DFT results

Q: What does r2SCAN+rVV10 give for substitutional nickel on the antimony site in Sb$_{2}$Se$_{2}$Te in #166 (1 in 26) (remark: doubtful: the moment doesn't fit the electron count, so bands are partly filled on this k-mesh)?
A: The total magnetic moment per cell is 2.038 μB and the largest local spin magnetic moment μ$_{spin}$ is 1.306 μB.

Task: estimate the BEEF-vdW result for S_Cl in cubic Fr2PtCl6 in Fm-3m, No. 225 (1-in-24 replacement).
Answer: total magnetic moment per cell 1 μB and largest local spin magnetic moment μ$_{spin}$ 0.490 μB

Task: estimate the r2SCAN+rVV10 result for a neutral Sc vacancy (site 1 of 4) in Sc4In2AlN7 in Cm (42-atom cell) (remark: doubtful: the moment doesn't fit the electron count, so bands are partly filled on this k-mesh).
Answer: total magnetic moment per cell 2.14 μB and largest local spin magnetic moment μ$_{spin}$ 0.557 μB

Q: What does SCAN0 give for substitutional manganese on the aluminum site in zinc blende AlN (1 in 27)?
A: The total magnetic moment per cell is 4 μB and the largest local spin magnetic moment μ$_{spin}$ is 3.792 μB.

Task: estimate the PBEsol+U result for substitutional antimony on the copper site in 3R delafossite YCuO$_{2}$ (1 in 7).
Answer: total magnetic moment per cell 2 μB and largest local spin magnetic moment μ$_{spin}$ 0.905 μB

Task: estimate the r²SCAN result for a neutral gallium vacancy defect (site 3 of 6) in InGa$_{6}$AsSb$_{6}$ in #1 (42-atom cell) (remark: doubtful: the moment doesn't fit the electron count, so bands are partly filled on this k-mesh).
Answer: total magnetic moment per cell 0.778 μB and largest local spin magnetic moment μ$_{spin}$ 0.146 μB

Q: What does optB88-vdW give for a neutral fluorine vacancy defect (next to 1 Al and 1 Mg) in Na$_{2}$MgAlF$_{7}$ in #74 (44-atom cell)?
A: The total magnetic moment per cell is 1 μB.

Q: What does PBEsol+D3 give for a neutral aluminum vacancy defect (next to 4 P) in Al$_{3}$NP$_{2}$ in #186 (48-atom cell) (remark: doubtful)?
A: The total magnetic moment per cell is 0.193 μB and the largest local spin magnetic moment μ$_{spin}$ is 0.050 μB.

Q: What does LDA give for substitutional fluorine on the oxygen site (site 1 of 24) in K$_{4}$H$_{4}$Se$_{2}$Mo$_{5}$O$_{23}$ in #5 (1 in 46)?
A: The total magnetic moment per cell is 1 μB and the largest local spin magnetic moment μ$_{spin}$ is 0.652 μB.

Q: What does AM05 give for a neutral aluminum vacancy defect (site 6 of 7) in Al$_{7}$P$_{3}$As$_{4}$ in #1 (28-atom cell) (remark: doubtful: the moment doesn't fit the electron count, so bands are partly filled on this k-mesh)?
A: The total magnetic moment per cell is 1.332 μB and the largest local spin magnetic moment μ$_{spin}$ is 0.218 μB.

Task: estimate the PBEsol result for substitutional germanium on the gallium site (site 6 of 7) in Ga$_{7}$AlP$_{2}$As$_{6}$ in #160 (1 in 21) (remark: doubtful: it relaxed to a cell whose proportions differ from the given one's by over 8%).
Answer: total magnetic moment per cell 0.226 μB and largest local spin magnetic moment μ$_{spin}$ 0.032 μB

Q: What does PBEsol give for a neutral N vacancy (site 3 of 5) in Ga4Al2N5P in Cm (36-atom cell) (remark: doubtful)?
A: The total magnetic moment per cell is 0.479 μB and the largest local spin magnetic moment μ$_{spin}$ is 0.023 μB.

Task: estimate the AM05 result for Pb_Tl in rhombohedral Na2AgTlCl6 in R3, No. 146 (1-in-4 replacement) (remark: doubtful).
Answer: total magnetic moment per cell 0.001 μB and largest local spin magnetic moment μ$_{spin}$ 0.000 μB

Q: What does HSE06+D3(BJ) give for substitutional beryllium on the selenium site in beta-InSe (1 in 16) (remark: doubtful)?
A: The total magnetic moment per cell is 0.500 μB and the largest local spin magnetic moment μ$_{spin}$ is 0.095 μB.

Q: What does EV93 give for substitutional silver on the strontium site in orthorhombic perovskite SrZrO$_{3}$ in #62 (1 in 8)?
A: The total magnetic moment per cell is 0.997 μB and the largest local spin magnetic moment μ$_{spin}$ is 0.311 μB.

Q: What does LDA give for substitutional nitrogen on the oxygen site in KRhO$_{2}$ in #166 (12.5% N)?
A: The total magnetic moment per cell is 0.978 μB and the largest local spin magnetic moment μ$_{spin}$ is 0.305 μB.

Q: What does PBEsol give for Fe substituting for Ge in AgGeSiP3 in Cm (25% Fe) (remark: doubtful)?
A: The total magnetic moment per cell is 0.534 μB and the largest local spin magnetic moment μ$_{spin}$ is 0.389 μB.

Q: What does SOGGA give for a neutral phosphorus vacancy defect (site 2 of 2) in Al$_{3}$N$_{2}$P in #8 (36-atom cell)?
A: The total magnetic moment per cell is 0.999 μB and the largest local spin magnetic moment μ$_{spin}$ is 0.082 μB.

Q: What does r2SCAN+rVV10 give for substitutional tellurium on the chlorine site (site 2 of 2) in Fr$_{2}$AsCl$_{5}$ in #107 (1 in 20)?
A: The total magnetic moment per cell is 1 μB and the largest local spin magnetic moment μ$_{spin}$ is 0.489 μB.

Task: estimate the r²SCAN result for substitutional ruthenium on the gallium site (site 2 of 2) in CaGa$_{4}$O$_{7}$ in #15 (1 in 16).
Answer: total magnetic moment per cell 1 μB

Q: What does LMBJ give for In substituting for Pb in K2H6PbO6 in R-3 (1 in 4)?
A: The total magnetic moment per cell is 1 μB and the largest local spin magnetic moment μ$_{spin}$ is 0.170 μB.

Task: estimate the r2SCAN+D3(BJ) result for a neutral bromine vacancy defect in BrCl in #63 (32-atom cell) (remark: doubtful: the moment doesn't fit the electron count, so bands are partly filled on this k-mesh).
Answer: total magnetic moment per cell 0.844 μB and largest local spin magnetic moment μ$_{spin}$ 0.089 μB

Q: What does r2SCAN+D4 give for C substituting for N in Zn2NBr in Pna21 (1 in 8)?
A: The total magnetic moment per cell is 1 μB and the largest local spin magnetic moment μ$_{spin}$ is 0.453 μB.

Task: estimate the PBEsol+SOC result for substitutional arsenic on the oxygen site (site 3 of 4) in Bi$_{2}$Al$_{4}$O$_{9}$ in #55 (1 in 18).
Answer: total magnetic moment per cell 0.999 μB, largest local spin magnetic moment μ$_{spin}$ 0.341 μB and largest magnitude of the atomic orbital moment μ$_{L}$ 0.017 μB